Simulation summary

LaYCo2Sn2C in Cm | r2SCAN | electrons per atom (filled shells, C 2p) 3.2 | band centre from the Fermi level (filled shells, C 2p) -4.14 eV
EuGe2 in Cmmm | r2SCAN | electrons per atom (filled shells, Ge 4p) 2.7 | band centre from the Fermi level (filled shells, Ge 4p) -3.32 eV
AgPbPuO5 in C2/c | r2SCAN+U | electrons per atom (filled shells, Ag 4d) 9.7 | band centre from the valence band top (filled shells, Ag 4d) -2.08 eV | electrons per atom (filled shells, Pb 6s) 1.8 | band centre from the valence band top (filled shells, Pb 6s) -5.62 eV | electrons per atom (filled shells, Pb 6p) 0.8 | band centre from the valence band top (filled shells, Pb 6p) -3.25 eV
Mn2HfSnO6 in R3 | r2SCAN+U | electrons per atom (filled shells, Mn 3d) 5.2 | band centre from the valence band top (filled shells, Mn 3d) -2.18 eV | electrons per atom (filled shells, Hf 5d) 1.7 | band centre from the valence band top (filled shells, Hf 5d) -4.32 eV | electrons per atom (filled shells, Sn 5s) 0.6 | band centre from the valence band top (filled shells, Sn 5s) -7.45 eV
NbSeCl in R3m | r2SCAN+rVV10 | electrons per atom (filled shells, Nb 4d) 4.1 | band centre from the valence band top (filled shells, Nb 4d) -2.84 eV | electrons per atom (filled shells, Se 4p) 4.3 | band centre from the valence band top (filled shells, Se 4p) -3.26 eV | electrons per atom (filled shells, Cl 3p) 5.2 | band centre from the valence band top (filled shells, Cl 3p) -5.91 eV
Ba7Ga10 in R-3m | r2SCAN | electrons per atom (filled shells, Ba 5p) 5.9 | band centre from the Fermi level (filled shells, Ba 5p) -14.33 eV | electrons per atom (filled shells, Ga 4s) 1.3 | band centre from the Fermi level (filled shells, Ga 4s) -5.95 eV | electrons per atom (filled shells, Ga 4p) 2.6 | band centre from the Fermi level (filled shells, Ga 4p) -2.45 eV
AcIrAsO in P4/nmm | r2SCAN | electrons per atom (filled shells, As 4s) 1.6 | band centre from the Fermi level (filled shells, As 4s) -12.52 eV | electrons per atom (filled shells, As 4p) 3.4 | band centre from the Fermi level (filled shells, As 4p) -4.94 eV | electrons per atom (filled shells, O 2p) 4.6 | band centre from the Fermi level (filled shells, O 2p) -4.19 eV
Zr3RuS6 in R-3 | r2SCAN | electrons per atom (filled shells, Zr 4d) 2.8 | electrons per atom (filled shells, Ru 4d) 7.1 | band centre from the Fermi level (filled shells, Ru 4d) -2.64 eV | electrons per atom (filled shells, S 3p) 4.5 | band centre from the Fermi level (filled shells, S 3p) -4.29 eV
V12RuGa3 in Pmmm | r2SCAN | electrons per atom (filled shells, V 3d) 4.0 | band centre from the Fermi level (filled shells, V 3d) -1.56 eV | electrons per atom (filled shells, Ru 4d) 7.3 | band centre from the Fermi level (filled shells, Ru 4d) -3.21 eV | electrons per atom (filled shells, Ga 4s) 1.2 | band centre from the Fermi level (filled shells, Ga 4s) -7.31 eV
KNaNdTaO5 in P4/nmm | r2SCAN | electrons per atom (filled shells, O 2p) 5.0 | band centre from the valence band top (filled shells, O 2p) -1.97 eV
BaCu2GaAl2 in Cmcm | r2SCAN | electrons per atom (filled shells, Ba 5p) 5.9 | band centre from the Fermi level (filled shells, Ba 5p) -13.88 eV | electrons per atom (filled shells, Cu 3d) 9.7 | band centre from the Fermi level (filled shells, Cu 3d) -3.66 eV | electrons per atom (filled shells, Ga 4s) 1.2 | band centre from the Fermi level (filled shells, Ga 4s) -6.89 eV
Sr6AgAu2N in P21/c | r2SCAN | electrons per atom (filled shells, Ag 4d) 9.9 | band centre from the Fermi level (filled shells, Ag 4d) -5.13 eV | electrons per atom (filled shells, Au 5d) 9.9 | band centre from the Fermi level (filled shells, Au 5d) -4.55 eV | electrons per atom (filled shells, N 2p) 4.9 | band centre from the Fermi level (filled shells, N 2p) -2.05 eV
Ta3Nb2W in Imma | r2SCAN | electrons per atom (filled shells, Ta 5d) 4.0 | band centre from the Fermi level (filled shells, Ta 5d) -1.80 eV | electrons per atom (filled shells, Nb 4d) 4.3 | band centre from the Fermi level (filled shells, Nb 4d) -1.73 eV | electrons per atom (filled shells, W 5d) 5.0 | band centre from the Fermi level (filled shells, W 5d) -1.98 eV
KLuO2 in R-3m | r2SCAN | electrons per atom (filled shells, O 2p) 5.0 | band centre from the valence band top (filled shells, O 2p) -1.71 eV
K3TiOF5 in Cm | r2SCAN | electrons per atom (filled shells, F 2p) 5.7 | band centre from the valence band top (filled shells, F 2p) -2.32 eV
CoCuGa2 in P4/mmm | r2SCAN | electrons per atom (filled shells, Ga 4p) 2.4 | band centre from the Fermi level (filled shells, Ga 4p) -4.71 eV
C20H16N14Ni in P-1 | r2SCAN+rVV10 | electrons per atom (filled shells, H 1s) 0.6 | band centre from the valence band top (filled shells, H 1s) -6.48 eV
C5HBrClN3S in P21/c | r2SCAN+rVV10 | electrons per atom (filled shells, C 2p) 2.5 | band centre from the valence band top (filled shells, C 2p) -5.58 eV | electrons per atom (filled shells, H 1s) 0.7 | band centre from the valence band top (filled shells, H 1s) -5.84 eV | electrons per atom (filled shells, N 2p) 3.6 | band centre from the valence band top (filled shells, N 2p) -3.87 eV
ScRh3B4 in P63/m | r2SCAN | electrons per atom (filled shells, Sc 3d) 1.8 | band centre from the Fermi level (filled shells, Sc 3d) -3.33 eV | electrons per atom (filled shells, Rh 4d) 8.1 | band centre from the Fermi level (filled shells, Rh 4d) -3.59 eV | electrons per atom (filled shells, B 2p) 2.5 | band centre from the Fermi level (filled shells, B 2p) -4.85 eV
LaAgSb in P63/mmc | r2SCAN+rVV10 | electrons per atom (filled shells, Sb 5s) 1.5 | band centre from the Fermi level (filled shells, Sb 5s) -9.98 eV | electrons per atom (filled shells, Sb 5p) 3.8 | band centre from the Fermi level (filled shells, Sb 5p) -2.91 eV
SrZnOS in Pca21 | r2SCAN | electrons per atom (filled shells, Zn 3d) 9.9 | band centre from the valence band top (filled shells, Zn 3d) -4.91 eV | electrons per atom (filled shells, O 2p) 5.4 | band centre from the valence band top (filled shells, O 2p) -2.40 eV | electrons per atom (filled shells, S 3p) 5.4 | band centre from the valence band top (filled shells, S 3p) -1.30 eV
Al2GeO4 in Ama2 | r2SCAN | electrons per atom (filled shells, Al 3p) 0.7 | band centre from the valence band top (filled shells, Al 3p) -4.10 eV | electrons per atom (filled shells, Ge 4s) 1.5 | band centre from the valence band top (filled shells, Ge 4s) -4.25 eV | electrons per atom (filled shells, Ge 4p) 1.2 | band centre from the valence band top (filled shells, Ge 4p) -2.82 eV
C4H3Cl4O4Rb in P-1 | r2SCAN+rVV10 | electrons per atom (filled shells, Rb 4p) 6.0 | band centre from the valence band top (filled shells, Rb 4p) -8.42 eV | electrons per atom (filled shells, H 1s) 0.6 | band centre from the valence band top (filled shells, H 1s) -6.46 eV | electrons per atom (filled shells, C 2p) 2.2 | band centre from the valence band top (filled shells, C 2p) -5.86 eV
TlLuGeSe3 in P21/m | r2SCAN+rVV10 | electrons per atom (filled shells, Tl 6s) 1.9 | band centre from the valence band top (filled shells, Tl 6s) -4.89 eV | electrons per atom (filled shells, Tl 6p) 0.9 | electrons per atom (filled shells, Lu 5d) 1.9 | electrons per atom (filled shells, Lu 4f) 14 | band centre from the valence band top (filled shells, Lu 4f) -4.80 eV
TlBa7(BO3)6 in R-3 | r2SCAN | electrons per atom (filled shells, B 2p) 1.1 | band centre from the Fermi level (filled shells, B 2p) -3.87 eV | electrons per atom (filled shells, O 2p) 5.1 | band centre from the Fermi level (filled shells, O 2p) -2.36 eV
C13H13NO5 in Pc | r2SCAN+rVV10 | electrons per atom (filled shells, N 2p) 2.9 | band centre from the valence band top (filled shells, N 2p) -6.21 eV
Ba5Hf4S13 in I4/mmm | r2SCAN+rVV10 | electrons per atom (filled shells, Ba 5p) 6.0 | band centre from the valence band top (filled shells, Ba 5p) -12.64 eV | electrons per atom (filled shells, Hf 5d) 2.8 | electrons per atom (filled shells, S 3p) 5.0 | band centre from the valence band top (filled shells, S 3p) -2.30 eV
LaCoSb2 in P4/nmm | r2SCAN | electrons per atom (filled shells, La 5d) 2.3 | band centre from the Fermi level (filled shells, La 5d) -2.57 eV | electrons per atom (filled shells, La 4f) 0.2 | band centre from the Fermi level (filled shells, La 4f) -1.50 eV | electrons per atom (filled shells, Co 3d) 7.9 | band centre from the Fermi level (filled shells, Co 3d) -1.97 eV
C4O4N4Cl2 in P21/c | r2SCAN+rVV10 | electrons per atom (filled shells, Cl 3p) 4.9 | band centre from the valence band top (filled shells, Cl 3p) -3.69 eV
La3Rh2Sn7 in Cmmm | r2SCAN | electrons per atom (filled shells, La 5d) 2.2 | band centre from the Fermi level (filled shells, La 5d) -2.30 eV | electrons per atom (filled shells, La 4f) 0.2 | band centre from the Fermi level (filled shells, La 4f) -1.31 eV | electrons per atom (filled shells, Rh 4d) 8.5 | band centre from the Fermi level (filled shells, Rh 4d) -2.60 eV
Sc4NiIr2 in R-3m | r2SCAN | electrons per atom (filled shells, Sc 3d) 1.9 | band centre from the Fermi level (filled shells, Sc 3d) -2.27 eV | electrons per atom (filled shells, Ni 3d) 8.9 | band centre from the Fermi level (filled shells, Ni 3d) -1.85 eV | electrons per atom (filled shells, Ir 5d) 8.2 | band centre from the Fermi level (filled shells, Ir 5d) -2.96 eV
PuOsB4 in Cmmm | r2SCAN | electrons per atom (filled shells, B 2p) 2.3 | band centre from the Fermi level (filled shells, B 2p) -4.90 eV